We ran LAK on r²SCAN geometries on an O atom (bonded to 4 In; 3.81 Å from the defect) (the higher in coupling of 2 such) at an O vacancy holding one H (charge -1; as H on metal; the missing O was bonded to 1 In and 2 Ga; nearest metals Ga at 1.6 Å, In at 1.7 Å, Ga at 2.1 Å, In at 3.5 Å and In at 3.6 Å) in amorphous indium gallium zinc oxide with an atomic ratio of In:Ga:Zn = 4:1:1 (remark: such values missed their lab check; a learned potential made the glass; it may ionize in a larger cell; metals trap two of the electrons, and in HSE06 such forms are almost never as stable as charge +1) and found that its ¹⁷O quadrupolar coupling constant C_Q is 2.12 MHz.
When an N dangling bond (backed by two Si) with S in place of the N near the interface of SiO2 on Si3N4 (distance from interface 1 into the amorphous Si3N4: 4.4 Å) is calculated with HISS (remark: one site in one model; a metastable level in HSE06; the glass itself may hold the carrier; the same calculation in HSE06 missed its lab check), the trap energy ET − EV for the +2/+1 transition, with respect to the a-Si3N4 valence band is 0.50 eV and the trap energy ET − EV for the +1/0 transition, with respect to the a-Si3N4 valence band is 0.70 eV.
We ran PBEsol ΔSCF on r²SCAN geometries on a vacancy–Be defect pair (V_As–Be_Ga) in CuAu-I ordered In0.5Ga0.5As (In and Ga in alternate (001) planes (the real alloy is mostly random), charge 0, atom: As with 1 Be at 2.21 Å, 1 Ga at 2.46 Å and 2 In at 2.62 Å, 2.2 Å from the defect) (remark: such values missed their lab check; one k-point can split like atoms by about 0.3 eV) and found that its binding-energy shift of the As 3d photoemission peak from its position in the defect-free material is -0.18 eV.
When the band of the antisymmetric Si-O stretch of OH bonded to Si (mixed with the bend of OH bonded to Si; 2 modes per cell) at the reacting site before the step O-H* + HfCl4 → O-HfCl3* + HCl on alpha-quartz SiO2(0001) carrying 9.7 geminal silanols per square nanometre (supercell cross-section 1.4 nm²) is calculated with PBEsol (remark: not checked against measurements), the IR band intensity per simulation cell (electric field along the surface normal) is 0.5 km/mol.
We ran r²SCAN+rVV10 on the reaction Si-O + HCl → Si-Cl + H-O of one molecule with one Si-O bond in amorphous-phase HfSiO4 (for cleavage of one typical Si–O bond of length 1.65 Å, Si center bound to 4 O, departing O bound to 1 Si and 2 Hf, angles at O of 125° and 137° to the bond) (remark: a learned potential made the glass) and found that its ΔZPE of the pre-reaction complex (vs. free molecule + bare glass) is 0.08 eV.
When polar orthorhombic (Pca21) HfO2 with Lu on 6.25% of the cation sites and compensating vacancies on 1.56% of the O sites (clamped to the polar phase's (001) plane at -2% biaxial strain, in its own lowest orientation, one quasi-random Hf30Lu2O63 cell) is calculated with r²SCAN+rVV10, the CN_eff(Lu) is 6.3, the average bond length lav of Lu is 2.213 Å, the CN_eff(Hf) is 6.7, the average bond length lav of Hf is 2.127 Å, the CN_eff(O) is 3.4 and the average bond length lav of O is 2.129 Å.
We ran harmonic transition-state theory on rev-vdW-DF2 on the elementary step Al(N(CH3)2)F2* → N(CH3)2* + AlF2* on Ni2Al3(10-11) with Al termination (remark: this method missed its lab check on barriers; the barrier may be far too high, as the path may not begin at the reactant's lowest pose) and found that its log10(k1/s⁻¹), forward step, T = 200 °C is 2.1, its log10(k1/s⁻¹), forward step, T = 300 °C is 4.0, its log10(k1/s⁻¹), forward step, T = 400 °C is 5.4, its log₁₀(k_−1/s⁻¹), reverse step, per site with θ = 1 for each reacting adsorbate, T = 300 °C is 6.8 and its common logarithm of the reaction probability per molecule striking the surface from the gas at 300 °C is 0.0.
When a periodic (111) heterostructure of alternating SrTiO3 and BaZrO3 perovskite layers (1/1 cation-layer repeat, stress σ = 0, SG P1, axes apc ≤ bpc ≤ cpc) is calculated with PBEsol (remark: the same calculation in PBEsol on the r2SCAN+rVV10 structure missed its lab check; its symmetry isn't settled), the electronic contribution to the permittivity along a is 5.51, the ε^∞_bb is 5.51 and the ε^∞_cc is 5.55.
When the band of the skeletal bend at C bonded to three C and Hf (mixed with the motion of the slab's own bonds; the lower in wavenumber of 2 such; 2 modes per cell) at the reacting site after the step Si-H* + Hf(MeCp)2Me(OMe) → Si-Hf(MeCp)2(OMe)* + CH4 on H-terminated Si(100)-(2×1) (one H per dimer atom) (supercell cross-section 1.2 nm²) is calculated with PBEsol (remark: not checked against measurements; the product may have lower forms; less sure, as it couples to atoms that were held; rough, from few k-points), the infrared band strength per cell, summed over the two in-plane axes is 2.5 km/mol.
When a V_N–2F complex near the interface of SiO2 on the polar GaN faces (SiO2/GaN interface 1, gallium-polar (0001) orientation of the GaN, 1.3 Å into the GaN) is calculated with TASK (remark: one site in one model; a metastable level in HSE06; the same calculation in HSE06 missed its lab check), the +1/0 trap level above the GaN valence band edge is 2.64 eV and the 0/-1 trap level above the GaN valence band edge is 1.89 eV.
We ran r²SCAN+rVV10 on a neutral As atom on N's site in clean AlN(11-20) (1.07 nm² cell) (remark: its k-points omit Γ, so the gap may be too wide) and found that its highest occupied level of the slab (with As in the fifth atomic layer, relative to vacuum) is -5.44 eV and its lowest unoccupied level of the slab (with As in the fifth atomic layer, relative to vacuum) is -2.09 eV.
We ran r²SCAN molecular dynamics on one impact of a neutral 50 eV Ar atom on monolayer MoS2 (75° off normal, 0 K slab, initial line of flight 1.74 and 1.81 Å from two S atoms of the top layer, depth z positive into the slab from the outermost host atom) (remark: one trajectory, not a mean) and found that its projectile depth after 0.8 fs is -3.49 Å, its projectile depth after 5 fs is -3.33 Å, its projectile depth after 9.2 fs is -3.16 Å, its projectile depth after 13.4 fs is -2.99 Å, its projectile depth after 17.6 fs is -2.82 Å and its projectile depth after 21.8 fs is -2.66 Å.
We ran LAK + defect scattering theory on a vacancy–O defect pair (V_Al–O_i) in ZrAl3 in I4/mmm (V_Al(4e) in the D0_23 structure) (remark: not checked against measurements) and found that its isotropic average of the dilute-limit defect resistivity per at.% is 52.4 μΩ cm per at.%.
We ran ωB97X-D3(BJ) on the activated complex of the gas-phase ligand exchange Ta(CH3)3Cl2 + SiH3N(CH3)2 → Ta(N(CH3)2)(CH3)2Cl2 + SiH3CH3 (along the singlet reaction coordinate) and found that its magnitude of the imaginary vibrational frequency is 242 1/cm, its Ta–Si bond length (additional bond between the reactants) is 2.71 Å, its MBO of the extra Ta–Si bond between the two reactants is 0.32, its Ta–H bond length (additional bond between the reactants) is 2.13 Å, its MBO of the extra Ta–H bond between the two reactants is 0.24 and its Σq_Hirshfeld (atoms of reactant 1) is -0.13 e.
When tetragonal SnO2 (P42/mnm) doped with 5.7×10²⁰ cm⁻³ I (1.04% of the O sites) (periodic charge-neutral dopants, lattice of the undoped crystal from r2SCAN, site point group m, no spin-orbit coupling) is calculated with TASK on r²SCAN geometries (remark: the same calculation in HSE06 missed its lab check; another form is close in energy, and other methods may prefer it), the computed change in Eg with doping (host-like valence edge to host-like conduction edge) is 0.049 eV.
We ran HSE06 on a Sb atom occupying an Y lattice site in C-type Y2O3 (at the Y site with 6 O neighbors (average distance 2.28 Å), spin moment 1 μB in the -3 charge state and 0 μB in the -4 charge state) (remark: it has rearranged away from the named sites; one charge is never the lowest (negative U); the same atoms are lower as another defect; such energies were too low in their lab check) and found that its vertical photoionisation energy for electron release from charge state -4 is 1.65 eV.
When the first transition state in the aqueous cleavage of the Si-Br bond of Si(SiH3)3-Br (a cluster model of silicon after a halogen's etch) by water (1 further explicit water, in pure water, associative path; at this point: Si-O forms) is calculated with ωB97M-V/SMD//B3LYP-D4, the Si-Br Wiberg bond order (bond to the leaving group) is 0.67, the intrinsic atomic orbital (IAO) charge on the Si center is 0.19 e, the partial charge on the leaving bromine from intrinsic atomic orbital analysis is -0.45 e and the Wiberg bond index (WBI) for the incipient Si–O bond is 0.15.
When a regular Si atom (as a self-trapping site) near the interface of La-doped HfO2/SiO2 on Si(001) (2.0 Å inside the a-SiO2 layer, measured from interface 4 at the lower Si (001) face, site with 4 O neighbours) is calculated with r2SCAN (remark: one site in one model; shallow levels aren't counted), the stable charge state throughout the Si band gap is 0.00 e.
When a bilayer of BiTeCl (Te-Bi-Cl from the bottom) sliding from AbC AcB to AbC BaC stacking (sites lettered from the bottom, anions in capitals) is calculated with r²SCAN+rVV10 (remark: not checked against measurements), the sliding energy barrier from AbC AcB stacking is 16.49 meV per unit cell and the peak shear stress τ_max, sliding from the AbC BaC stacking is 327 MPa.
We ran RPBE//rev-vdW-DF2 on CH3CH2I* → CH3CHI* + H* on Mo(110) precovered with 4.5 N(CH3)2/nm² (cell cross-section 1.12 nm^2) (remark: the program warned about an electronic state; the layer rearranges into a higher form than its reference, and a lower one may exist; a reactant or product has no intact minimum; further bonds break past the saddle; the reactant is unbound in this method, so this means little) and found that its energy barrier for the surface reaction from the adsorbed initial state is 2.58 eV.
We ran r²SCAN with HSE06 band edges on Ba on Al's site in luzonite Ga3AlAs4 in P-43m (an ordered alloy, with the pure elements as reservoirs) (remark: not converged with the cell's size; not checked against measurements) and found that its midgap formation energy is 2.00 eV and its stable charge state q at midgap EF is -1 e.
When an O atom (bonded to 1 In and 3 Zn; 3.39 Å from the defect) at interstitial H (charge +1; as a hydroxyl; nearest metals In at 2.6 Å, Zn at 2.6 Å, In at 2.6 Å, In at 2.7 Å and In at 3.2 Å) in indium zinc oxide (amorphous, 1 In per 1 Zn) is calculated with HSE06 on r²SCAN geometries (remark: such values missed their lab check; a learned potential made the glass; the sign means little, as η is near 1), the ¹⁷O quadrupolar coupling constant C_Q is -2.43 MHz.
We ran r²SCAN+rVV10 on a surface N atom (bonded to 3 Ga, and to Si of the adsorbate; 0.2 Å above the adsorbate-free surface's top heavy atom) beside reacted SiHCl3 (split into Cl2HSi (on Ga and N) and Cl (on Ga)) on GaN(10-10) (clean surface) (θ = 1.01 nm⁻²) (remark: other products may be lower) and found that its N-Ga bond length (min) is 2.01 Å, its longest N–Ga bond length is 2.02 Å and its surface–adsorbate N–Si bond length is 1.72 Å.
When polar o-HfO2 with 6.25% of the cations replaced by Ba and 3.12% of the O sites left vacant as compensation ((111) thin film, in-plane biaxial strain +2%, one Hf30Ba2O62 quasirandom supercell, homogeneous ferroelectric switching along the Pbcm path in which O²⁻ penetrates the cation planes) is calculated with HSE06 on r²SCAN+rVV10 geometries (remark: not checked against measurements), the polarisation switching barrier is 167.9 meV per formula unit.
When H interstitial near the m-ZrO2(001)/a-SiO2 interface (0.1 Å into the amorphous SiO2 from interface 1, bonded to 1 O at charge +1, bonded to 1 Si + 1 Zr at charge -1, Fermi level at the VBM of monoclinic ZrO2, against H2 molecules) is calculated with HISS (remark: one site in one model; the H stays a proton, with its electrons on the stack's own atoms; a charge may be bound only by the small cell; not checked against measurements), the formation energy (q = 0) is 1.60 eV.
We ran HSE06 ΔSCF on r²SCAN geometries on an O atom (neighbours Zn at 1.91 Å (which has 4 O), In at 2.08 Å (5 O), In at 2.15 Å (5 O); 2.53 Å from the defect) at interstitial H (charge -1; as H on metal; nearest metals In at 1.9 Å, In at 2.2 Å, Ga at 2.8 Å, Zn at 2.9 Å and In at 2.9 Å) in amorphous indium gallium zinc oxide with an atomic ratio of In:Ga:Zn = 3:1:1 (remark: not checked against measurements; a learned potential made the glass; usually not the lowest form at this charge; without the cell's charged background, about 0.2 eV higher per unit of positive charge) and found that its O 1s BE shift vs. mean O BE of the defect-free film is -0.70 eV.
When interstitial F in an amorphous HfO2/amorphous SiO2 stack between TiN(001) electrodes with 1.7 extra O per nm² (11.1 Å from the electrode's outer plane at interface 1 (with the amorphous HfO2) and 1.1 Å from the boundary between the oxides, in the amorphous HfO2, 8.6×10¹³ per cm²) is calculated with HSE06 (remark: one site in one model; includes a wider rearrangement of the stack; only one void was searched; not checked against measurements), the defect formation energy for electrons exchanged with the electrode Fermi level, with respect to F2 molecules is -3.96 eV.
When aqueous [Y(NO3)(OH)(H2O)5]⁺ (distorted dodecahedral, singlet, ligand bound by 2 O; ligand, in any protonation state: nitrate) is calculated with B3LYP-D4/C-PCM with no outer waters, the length of the O–H bond to the most positive H atom is 0.970 Å, the zero-point energy correction is 384.8 kJ/mol and the Y coordination number is 8.
When the ligand transfer F* + AlCl(CH3)2 → Cl* + AlF(CH3)2, which hands Cl to a top Al atom (originally bonded to 5 F; already with 2 Cl in place of as many F) on α-AlF3(01-12) at its fivefold site (1.92 nm² cell) is calculated with RPBE//r²SCAN+rVV10 (remark: r2SCAN+rVV10 missed its lab check on barriers; a higher saddle may lie on the way; a lower path may exist; other bonds change too; the barrier may be largely the molecule's release from another site), the forward activation barrier starting from the adsorbed reactant is 2.58 eV, the energy of the transition state relative to the isolated reactants is 1.63 eV and the ETS − E_products(ads) is 0.58 eV.
When P42/nmc tetragonal HfO2 containing 6.25% magnesium and 12.5% tantalum on the metal sites (0 GPa, Hf26Ta4Mg2O64 quasirandom supercell, single configuration) is calculated with LDA (remark: the same calculation in r2SCAN+rVV10 missed its lab check; the tetragonal cell is distorted, and is tetragonal only on average), the E − E_Pca2_1 is 48.5 meV per formula unit.
When a Zr–La defect pair (Zr_Hf–La_Hf) in monoclinic HfO2 in P21/c (charge +2, spin 3/2, about C1 symmetry, nucleus: O with 1 Zr at 2.10 Å, 2 Hf at 2.10 to 2.24 Å and 1 O at 2.31 Å, 8.02 Å from the atom with the most spin) is calculated with PBEsol on HSE06 geometries, the ¹⁷O isotropic hyperfine coupling constant is -9.81 MHz, the uniaxial hyperfine constant b of the oxygen-17 nucleus (A∥ = a + 2b) is -18.4 MHz, the ¹⁷O quadrupole coupling constant is -5.47 MHz and the spin-up minus spin-down electron count in the atom's Voronoi cell is 0.366 electrons.
We ran r2SCAN on an O atom (bonded to 2 Ga and 1 Zn; to 3 Ga and 1 Zn without the defect; 3.12 Å from the defect) at an O vacancy (charge +2; the missing O was bonded to 2 Ga and 1 Zn; nearest metals Zn at 1.6 Å, Ga at 2.2 Å, Ga at 2.6 Å, Zn at 3.2 Å and Ga at 3.3 Å) in amorphous Ga-Zn oxide (Ga:Zn = 1:1) (remark: such values missed their lab check; a learned potential made the glass; includes a lasting rearrangement of the glass) and found that its ¹⁷O quadrupolar coupling constant C_Q is 3.95 MHz and its asymmetry parameter of the nuclear quadrupole interaction is 0.81.